Formula & System & Theory & Remark & Reaction threshold energy from thermochemistry at 0 K [eV] \\
\hline
gas-phase negative ion formation via e⁻ + CF$_{3}$CHO → CF$_{2}$CHO⁻ + F & parent molecule: trifluoroacetaldehyde & r2SCAN-D4//ωB97X-D3(BJ) & not checked against measurements & 3.06 \\
electron-impact fragmentation of AgCl(N$_{2}$) gas into the cation Ag(N$_{2}$)⁺ and the atomic anion Cl⁻ & - & CCSD(T)//ωB97X-D3(BJ) & not checked against measurements & 7.07 \\
the gas-phase dissociative ionization e⁻ + Si2H5Cl → SiH2ClSiH2 + H⁺ + 2 e⁻ & parent molecule: chlorodisilane & ωB97M-V//ωB97X-D3(BJ) & not checked against measurements & 17.23 \\
gas-phase dissociative ionization e⁻ + NiCl2(NMe3) → NiCl(NMe3)⁺ + Cl + 2 e⁻ & - & r2SCAN-D4//ωB97X-D3(BJ) & not checked against measurements & 10.83 \\
gas-phase ion-pair formation e⁻ + IrH(chd) → Ir(chd)⁺ + H⁻ + e⁻ & chd: 1,3-cyclohexadiene & B2GP-PLYP-D3(BJ)//ωB97X-D3(BJ) & not checked against measurements & 9.20 \\
the gas-phase dissociative electron attachment e⁻ + SiH(OSiH3) → SiH⁻ + SiH3O & - & B2GP-PLYP-D3(BJ)//ωB97X-D3(BJ) & not checked against measurements & 4.18 \\
gas-phase electron-impact dissociative ionization WF$_{5}$(OH) + e⁻ → F⁺ + WF$_{4}$(OH) + 2e⁻ & - & ωB97M-V//ωB97X-D3(BJ) & not checked against measurements & 22.11 \\
gas-phase dissociative ionization e⁻ + Sb(OEt)3 → Sb(OEt)2 + OEt⁺ (rearranged) + 2 e⁻ & - & r2SCAN-D4//ωB97X-D3(BJ) & not checked against measurements & 9.48 \\